Simulation summary

DFT-r2SCAN run on monoclinic Cu₂I₄BrCl (Pm, No. 6) finished: bulk modulus = 18 GPa
DFT-r2SCAN run on hexagonal Pd₃C (P6₃22, No. 182) finished: bulk modulus = 193 GPa